Compound  Symmetry  System  Theory  Remark  Isotropic part of the ¹³⁹La hyperfine tensor [MHz]  Anisotropic HF constant b of ¹³⁹La (defined by A∥ = a + 2b) [MHz]
hexagonal La2O3  P-3m1, #164  Sr-F pair (Sr_La–F_O), charge +1, spin 1/2, on the O site with 6 La at a mean 2.73 Å, about C1 symmetry, nucleus: La with 7 O at 2.31 to 2.83 Å, 2.83 Å from the atom with the most spin  r2SCAN on HSE06 geometries  a lower, rearranged state exists; the isotropic part lacks core polarization  -19.7  3.79
m-HfO2  -  Nb-La pair (Nb_Hf–La_Hf), charge +2, spin 1, about C1 symmetry, nucleus: La with 7 O at 2.31 to 2.43 Å, part of the defect, 4.3 Å from the atom with the most spin  DD-PBE0 on HSE06 geometries  the isotropic part lacks core polarization  66.8  17.7
sapphire (Al2O3)  -  Zr-La pair (Zr_Al–La_Al), charge +2, spin 1/2, about C1 symmetry, nucleus: La with 11 O at 2.13 to 3.07 Å, part of the defect, 4.13 Å from the atom with the most spin  r2SCAN on HSE06 geometries  the isotropic part lacks core polarization  40.1  59.2